With r2SCAN+rVV10, we obtain for ZrSeS (Pmn21) a layer exfoliation energy of 16.9 meV/Å^2, an E_exf of 68 meV atom⁻¹, a single-layer ionisation potential of 6.27 eV and a monolayer electron affinity χ of 5.21 eV.

With r²SCAN, we obtain for the spinel zinc aluminum selenide(1 0 0) surface (outermost layer a half-occupied layer of Zn, subsurface 2 Se) a mean E_surf of 0.48 J/m^2, an ESS − EV (filled surface states) of 0.65 eV, a surface LUMO depth below the bulk conduction band minimum of 0.30 eV and an azimuthally averaged mean surface stress (tensile > 0) of 0.6 N/m.